Simulation summary

| compound | space group | system | method | shortest V–O separation, defect charge +1 [Å] | V displacement from the ideal lattice site, charge state +1 [Å] | shortest V–O separation, defect charge 0 [Å] | V displacement from the ideal lattice site, charge state 0 [Å] | shortest V–O separation, defect charge -1 [Å] | V displacement from the ideal lattice site, charge state -1 [Å] |
|---|---|---|---|---|---|---|---|---|---|
| HfSiO4 | I41/amd | vanadium dopant on a hafnium site | HSE06 | 1.96 | 0.00 | 2.05 | 0.00 | 2.01 | 0.19 |